Calculated properties

- cesium tantalum sulfide (CsTaS3) (P6_3/mmc): r2SCAN+rVV10 density 5.04 g/cm³, energy above competing phases 35 meV/atom, cohesive energy 5.01 eV/atom, states at Fermi level 0.24 per eV per atom
- SnGeTe2 (Cm): DFT (r2SCAN) density 6.04 g/cm³, energy above competing phases 35 meV/atom, cohesive energy 3.05 eV/atom
- Ti4O6NF (Cm): r2SCAN+U density 4.11 g/cm³, energy above competing phases 24 meV/atom
- silver nickel manganese oxide (Ag2NiMnO4) (P2/m): r2SCAN+U density 6.93 g/cm³, energy above competing phases -52 meV/atom
- Ti-Ta-Nb-Sn compound TiTa2Nb3Sn2 (C2): DFT (r2SCAN) density 10.39 g/cm³, energy above competing phases 38 meV/atom, cohesive energy 5.99 eV/atom, states at Fermi level 1.28 per eV per atom
- cadmium zinc antimonide (CdZnSb2) (P2_1/c): DFT (r2SCAN) density 6.51 g/cm³, energy above competing phases 10 meV/atom, cohesive energy 1.99 eV/atom
- magnesium nickel manganese fluoride (MgNiMnF6) (Pmn2_1): r2SCAN+U density 3.96 g/cm³, energy above competing phases 9 meV/atom
- scandium vanadium boride (ScVB4) (P6/mmm): DFT (r2SCAN) density 4.39 g/cm³, energy above competing phases -32 meV/atom, cohesive energy 6.46 eV/atom, states at Fermi level 0.21 per eV per atom
- Sc7Ti2TaN10 (P2/m): DFT (r2SCAN) density 5.63 g/cm³, energy above competing phases 32 meV/atom, cohesive energy 6.71 eV/atom, states at Fermi level 0.25 per eV per atom
- Cu3TaTe3S (R3m): r2SCAN+rVV10 density 6.70 g/cm³, energy above competing phases 18 meV/atom, cohesive energy 4.31 eV/atom
- scandium hafnium carbide (ScHf3C4) (Pm-3m): DFT (r2SCAN) density 10.43 g/cm³, energy above competing phases 52 meV/atom, cohesive energy 7.64 eV/atom, states at Fermi level 0.27 per eV per atom
- Lu-Sc-Mg-Ir compound Lu3Sc4MgIr8 (Pm-3m): DFT (r2SCAN) density 13.78 g/cm³, energy above competing phases 16 meV/atom, cohesive energy 6.48 eV/atom, states at Fermi level 0.18 per eV per atom